Computed values

ωB97X-D3(BJ) gives gaseous BH2F⁺ (doublet, cation of: fluoroborane) a distance between the central B atom and a coordinating H atom of 1.285 Å, a distance between B and F of 1.241 Å, a smallest F–B–H bond angle of 135 deg, a largest ∠F–B–H of 136 deg and a H–B–H valence angle of 89 deg.
ωB97M-V//PBE0-D3(BJ) predicts that the gas-phase reaction SiMeCl3 + HF → SiFCl3 + CH4 has an enthalpy change of the reaction at 298 K of -119.9 kJ/mol, a reaction Gibbs free energy at 298 K and 1 bar of -118 kJ/mol, a reaction Gibbs free energy at 500 K and 1 bar of -117 kJ/mol and a reaction Gibbs free energy at 700 K and 1 bar of -114 kJ/mol.
HSE06 gives an As_N center in wurtzite GaN (net magnetization 1 μB (q = +1), 0 μB (q = 0)) (remark: such energies were too low in their lab check) a vertical emission energy for radiative electron capture at charge state +1 of 2.32 eV, a vertical absorption energy for exciting an electron from the defect at charge 0 to the conduction band of 3.20 eV and an E_abs for hole photoemission to the valence band from q = +1 (vertical) of 0.89 eV.
r2SCAN gives H_i-V_Si in alpha-quartz SiO2 (charge -3, C1 symmetry, local vibrational mode: the highest of 3, mainly a stretch of O-H) (remark: may depend on the cell's size and k-points; rough, as the stretch pulls hard on its neighbours) a ν_harm of 2249 1/cm, a harmonic vibrational frequency of the deuterated defect (H → D) of 1668 1/cm and a harmonic vibrational frequency with ¹⁸O substituted for ¹⁶O at an O site 1.05 Å from the defect H atom of 2239 1/cm.
HSE06 on r2SCAN geometries predicts that an O atom (bonded to 2 In, 1 Ga and 1 Zn at 1.87 to 2.37 Å) in In-Ga-Zn oxide (amorphous, 3:1:1 metal atomic ratio) (defect-free, melt-quenched sample 3) (remark: such values missed their lab check; a learned potential made the glass) has a ¹⁷O quadrupolar coupling constant C_Q of 4.14 MHz.
rev-vdW-DF2 on r2SCAN+rVV10 geometries gives the reaction Si-CH3 + HCl → Si-Cl + CH4 of one molecule with one Si-CH3 bond in hydrogenated amorphous silicon carbonitride (SiCN:H) with 39% H (modelled as Si36N22C28H54) (at one 1.86 Å bond picked as typical, with the attacked Si bonded to 2 N and 2 C, and the leaving C to 3 H and 1 Si at angles of 110°, 110° and 113° to the bond) (remark: not checked against measurements; the glass is a bond-switching model) a ΔE(free molecule + empty glass → pre-reaction complex) of -0.17 eV.
PBEsol on r2SCAN+rVV10 geometries gives a shorted capacitor of wurtzite Al0.67Sc0.33N (0001) between Pt(111) electrodes (8 cation planes thick, ordered alloy with zigzag chains of the rarer cation, at -2% biaxial strain, fcc Pt strained to fit the film, abrupt single-domain model) (remark: not checked against measurements) an out-of-plane internal field E_int in the film (positive if parallel to the polarization) of 2.2 MV/cm.
HISS predicts that H_i in the interfacial region of GeO2 on Ge(001) (distance to interface 1 = 2.4 Å, in a-GeO2, CN(O) = 1 at q = +1, CN(O) = 1 at q = -1) (remark: one site in one model; the H stays a proton, with its electrons on the stack's own atoms; its depth differs with its charge; the same calculation in HSE06 missed its lab check) has an ε(+1/0) − E_VBM, Ge of 0.01 eV.
r2SCAN+rVV10 predicts that the reaction H(g) → H(surface) on H-covered Ni(111) at a coverage of 14.4 H atoms/nm², starting from the clean surface (surface unit cell of 0.62 nm²) (remark: this method missed its lab check) has a mean differential reaction energy over the range from zero to this coverage of -2.89 eV.
DD-PBE0 on HSE06 geometries predicts that V_Zn-F_O in wurtzite ZnO [#186] (charge +1, spin 1, about Cs symmetry, nucleus: F with 3 Zn at 2.05 to 2.06 Å, part of the defect, 3.61 Å from the atom with the most spin) has a ¹⁹F isotropic hyperfine interaction A_iso of -0.97 MHz, an anisotropic hf coupling A_aniso of ¹⁹F (A∥ = A_iso + 2A_aniso) of 1.51 MHz and a spin density integrated over the atom's Voronoi cell of 0.001 electrons.
HSE06 gives H-decorated O vacancy near the interface of amorphous HfO2 on amorphous In2O3 (2.0 Å deep in a-HfO2, measured from interface 1) (remark: one site in one model; a lower structure may be missing; the passivant doesn't stay bonded at the defect; binding against interstitial H probably comes from the glass's unlike sites, not an attraction; not checked against measurements) an energy to release H to an interstitial site 5.4 Å into amorphous HfO2, Fermi level at mid-gap of amorphous In2O3 of 0.70 eV.
PBEsol ΔSCF on r2SCAN+rVV10 geometries predicts that a surface Hf atom (bonded to 5 O, and to 2 O of the adsorbate; 1.1 Å below the adsorbate-free surface's top heavy atom) beside reacted acetic acid (split into C2H3O (on Hf and O) and OH (on Hf)) on clean monoclinic HfO2(001) slab (surface concentration Γ = 0.95 nm⁻²) (remark: its lab check passed, but had no case like this; the surface is metastable, as it has a lower form; other products may be lower; less sure for a transition metal in a compound) has a hafnium 4f7/2 core-electron binding energy shift (ΔCEBE) from the same level in the substrate of 0.15 eV.
B2GP-PLYP-D3(BJ)//ωB97X-D3(BJ) gives gaseous TiMe2 (name: dimethyltitanium) (remark: not checked against measurements) an IP_vert of 6.86 eV, an adiabatic ionisation energy of 6.70 eV, a vertical electron affinity of 0.35 eV, an electron affinity E(optimized neutral) − E(optimized anion) of 0.41 eV and a vertical photodetachment energy of the anion of 0.40 eV.
ωB97X-D3(BJ) predicts that gaseous HiPr-fmd (name: N,N'-diisopropylformamidine) has an energy of zero-point vibrations of 6.222 eV.
transition-state theory on rev-vdW-DF2//r2SCAN+rVV10 gives MoCl5 adsorbed on a full inhibitor layer of CF3C2H4SH (bound by CF3C2H4SH + NH2* → C3H4SF3* + NH3; 3.4 per nm²) on a-Si3N4 slab terminated by NH2 (4.3 nm⁻²) and NH (4.3 nm⁻²) (1.16 nm² surface unit cell) (remark: not checked against measurements; one patch of a glass that a learned potential made; the slab has a lower form; with estimated vibrations) a base-10 logarithm of the rate constant for desorption of the intact molecule in s⁻¹ at 250 °C of 12.9.
HSE06+D3(BJ) predicts that an O vacancy with added 2 H near the interface of amorphous HfO2 on monolayer WSe2 (2.0 Å deep in a-HfO2, measured from interface 1) (remark: one site in one model) has an integrated spin density in charge state 0 of 0.00 Bohr magnetons.
ωB97M-V/SMD//B3LYP-D4 predicts that the formation of HCl and SiH(OH)(SiH3)2 from HOCl and SiH2(SiH3)2 in aqueous solution (1 mol dm⁻³ in pure water, undissociated forms, no explicit solvent) (remark: checked against only a few measurements) has a Δ_rG(25 °C) of -314.0 kJ/mol and a ΔE_elec of reaction of -320.6 kJ/mol.
ωB97M-V//ωB97X-D3(BJ) gives the conversion of MoO2Cl2 and SiH3N(CH3)2 into MoO2(N(CH3)2)Cl and SiH3Cl by ligand exchange in the vapor phase (remark: not checked against measurements) a ΔH of reaction at 298 K of -31.0 kJ/mol, a molar Gibbs energy change on reaction at 100 °C and a pressure of 1 bar of -26.8 kJ/mol, a molar Gibbs energy change on reaction at 200 °C and a pressure of 1 bar of -25.4 kJ/mol, a molar Gibbs energy change on reaction at 300 °C and a pressure of 1 bar of -23.9 kJ/mol and a molar Gibbs energy change on reaction at 400 °C and a pressure of 1 bar of -22.3 kJ/mol.
HSE06 predicts that a Zn vacancy with added H near the interface of amorphous Al2O3 on amorphous InGaZn4O7 (2.4 Å deep in a-InGaZn4O7, measured from interface 1) (remark: one site in one model; a metastable level; the glass itself may hold the carrier; this method missed its lab check) has a 0/-1 CTL referenced to the VBM of amorphous InGaZn4O7 of 0.89 eV.
PBE0-D3(BJ)/SMD//B3LYP-D4 gives the cleavage of the Si–Si bond in the Si cluster model SiH(SiH3)2-SiH3 by aqueous F⁻ (with 3 extra water molecules treated explicitly, 1 mol L⁻¹ etchant, direct pathway involving no adduct) (remark: this method missed its lab check) a Gibbs energy of activation at 25 °C taken as the largest increase from the reactants or any preceding minimum of 129.6 kJ/mol and a base-10 logarithm of the per-bond Eyring rate in s⁻¹ at 25 °C and an etchant concentration of 1 mol L⁻¹ of -9.9.
PBEsol on rescaled r2SCAN geometries predicts that a free-standing 0.68 nm thick (110) film of Ir [Fm-3m] (5 atomic layers, 300 K, current along [001]) (remark: not checked against measurements; functionals differ widely on its moments) has a ballistic conductance per unit width G/W of 13.2 G₀/nm, an area-normalized ballistic conductance of 1.51 ×10¹⁵ S/m², a conductance per unit cross section relative to bulk in the ballistic limit of 0.734 and a bulk-normalized conductivity (CRTA, same τ as bulk) of 0.346.
transition-state theory on rev-vdW-DF2 on r2SCAN+rVV10 geometries predicts that one triplet O2 molecule in a-SiBCN containing 8 at.% H (Si28B24N54C8H10 cell) (remark: not checked against measurements; the glass is a bond-switching model; the search can miss sites where the gas takes an electron or reacts; may hold only below about 10^5 Pa; for the intact gas, which may also react with the glass; may be too low, as a cell with no path isn't counted; uncertain by an order of magnitude or more; a real film may be far more permeable; in some cells another electronic state may be lower, or the gas reacts beyond the saddle, or counted from a lower form of the glass, or the gas is partly an ion, which semilocal DFT favours, or some of the gas's spin passes to the glass) has a log10 permeability in mol/(m s Pa) at 25 °C (dilute-gas limit, median of 4 cells) of -35.7.
a collision-limit estimate on ωB97M(2)//PBE0-D3(BJ) predicts that the gas-phase reaction As(NEt2)3 → As(NEt2)2 + NEt2 (remark: not checked against measurements) has an upper-bound log10 k(p→∞) at 200 °C, with k in s⁻¹ of -5.0, an upper-bound log10 k(p→∞) at 300 °C, with k in s⁻¹ of -0.5 and an upper-bound log10 k(p→∞) at 400 °C, with k in s⁻¹ of 2.7.
scalar-relativistic r2SCAN gives a free pair of neutral gallium and ruthenium atoms (lowest-lying state found, central collision (b = 0), energy in the centre-of-mass frame) (remark: not checked against measurements) an apsis of the collision at 1000 eV of 0.615 Å and an apsis of the collision at 3000 eV of 0.4433 Å.
r2SCAN gives a Te_C center in diamond (C) (charge state -1, 1 unpaired electron, off-center Te) a smallest eigenvalue of the on-site force-constant matrix of Te of 34.2 eV/Å², an intermediate principal value of the onsite force-constant tensor Φ_ii of the tellurium atom of 46.0 eV/Å² and a maximum principal value of the onsite force-constant tensor Φ_ii of the tellurium atom of 58.3 eV/Å².
ωB97M-V without VV10//ωB97X-D3(BJ) gives gaseous LiH (name: lithium hydride) a dipole moment μ of 5.76 D.
r2SCAN gives interstitial H in amorphous In-Ga-Zn-O with an In:Ga:Zn atomic ratio of 2:1:1 (charge state -1, H forms a hydroxyl on an O with one Zn (2.09 Å) and two In neighbours (2.22, 2.27 Å), nearest other O 1.62 Å from H) (remark: a learned potential made the glass; this method's wavenumbers just missed their lab check) a harmonic O-H stretching frequency of 3149 1/cm, an O–H bond length of 0.991 Å and a QTAIM charge of H of 0.60 e.
HSE06 ΔSCF gives an O atom (bonded to 3 Al at 1.68 to 1.98 Å; 2.6 Å from the defect's centre; 2.9 Å into the amorphous Al2O3 from the interface at the Ga face (0001) of GaN) at an O vacancy (charge +2; 4.8 Å into the amorphous Al2O3 from the interface at the Ga face (0001) of GaN) in a stack of (0001) GaN capped with Al2O3 (remark: atoms' shifts narrowly missed their lab check; one small model of the interface; the glass has partly ordered; includes a wider rearrangement of the stack; not converged with the cell's size) an O 1s CLS vs. the same atom with the defect absent of 1.32 eV.
scalar-relativistic r2SCAN gives an isolated pair of neutral Ga and Br atoms (lowest electronic state found, spin-unrestricted) a difference between the numbers of majority- and minority-spin electrons at 1.2 Å of 0.00, a difference between the numbers of majority- and minority-spin electrons at 1.3 Å of 0.00, a difference between the numbers of majority- and minority-spin electrons at 1.4 Å of 0.00, a difference between the numbers of majority- and minority-spin electrons at 1.5 Å of 0.00, a difference between the numbers of majority- and minority-spin electrons at 1.6 Å of 0.00 and a difference between the numbers of majority- and minority-spin electrons at 1.8 Å of 0.00.
r2SCAN gives an In atom (bonded to 6 O at 2.11 to 2.44 Å) in In-Ga-Zn oxide (amorphous, 3:2:1 metal atomic ratio) (defect-free, melt-quenched sample 1) (remark: such values missed their lab check, which had only other elements; a learned potential made the glass) a ¹¹⁵In quadrupole coupling C_Q (eQV_zz/h) of -217 MHz and an asymmetry parameter of the nuclear quadrupole interaction of 0.89.
transition-state theory on r2SCAN+rVV10 gives H2 adsorbed on a full inhibitor layer of ethanol (bound by EtOH + OH* → C2H5O* + H2O; 5.4 per nm²) on a-Al2O3 (7.2 OH/nm²) (1.11 nm² surface unit cell, gas-phase pressure of 10 Pa) (remark: this method missed its lab check on layers' densities and losses; one patch of a glass that a learned potential made; the reference surface relaxed to a lower form; the slab has a lower form) a log10 of the equilibrium site occupancy (fraction of sites) by the intact molecule at 250 °C, neglecting reactions of -9.0.
transition-state theory on ωB97M-V//PBE0-D3(BJ) gives the gas-phase reaction Te(NiPr2)2 → Te(NHiPr)(NiPr2) + propene (remark: not checked against measurements) a base-10 logarithm of the high-pressure limiting rate constant (in s⁻¹) at 200 °C of -16.8, a base-10 logarithm of the high-pressure limiting rate constant (in s⁻¹) at 300 °C of -11.6 and a base-10 logarithm of the high-pressure limiting rate constant (in s⁻¹) at 400 °C of -7.8.